Computed values

Crystal & Space group & Case & Method & Remark & HSE06 adsorption energy of CO [eV] \\
\hline
Sr2P2Se6 & P21/c & (100) surface & the study of adsorption in HSE06 (starting from r²SCAN+rVV10's structures) & - & -0.27 \\
BN3Zr4 & Pm-3m & (100) facet & the study of adsorption in HSE06 (starting from r²SCAN's structures) & - & -1.339 \\
PbCu2O2 & C2/c & (001) surface & the study of adsorption in HSE06 (starting from r²SCAN's structures) & - & -0.23 \\
Bi2SiO5 & Cmc21 & (310) surface & the study of adsorption in HSE06 (starting from r²SCAN's structures) & - & -0.14 \\
NaLaS2 & I41/amd & (100) surface & the study of adsorption in HSE06 (starting from r²SCAN+rVV10's structures) & - & -0.26 \\
chalcopyrite MgP2Sn & - & (110) facet & the study of adsorption in HSE06 (starting from r²SCAN+rVV10's structures) & - & -0.52 \\
LiS2Tb & R-3m & (10-14) facet, slab: large & the study of adsorption in HSE06 (starting from r²SCAN+rVV10's structures) & - & -0.34 \\
SnSr2 & Pnma & (001) facet & the study of adsorption in HSE06 (starting from r²SCAN's structures) & - & -0.76 \\
GeS4Si & I222 & (110) facet, slab: large & the study of adsorption in HSE06 (starting from r²SCAN's structures) & - & -0.01 \\
Ag2GaInO4 & P-3m1 & (10-10) facet & the study of adsorption in HSE06 (starting from r²SCAN's structures) & - & -0.31 \\
ZrGeTe3 & C2/m & (001) surface, slab: large & the study of adsorption in HSE06 (starting from r²SCAN+rVV10's structures) & - & 0.01 \\
Pd13Rh2 & P-3m1 & (0001) facet & the study of adsorption in HSE06 (starting from r²SCAN's structures) & on one of two sides that nearly tie & -2.039 \\